HISS predicts that an interstitial rhodium atom (Rh_i) in monoclinic hafnia (net spin 0 μB at charge +1 and 1 μB at charge 0) (remark: one charge is never the lowest (negative U); a lower electronic state was found; the host also self-traps holes; such barriers missed their lab check, and real ones can be far lower) has a Marcus barrier for hole capture in charge state 0 of 1.91 eV.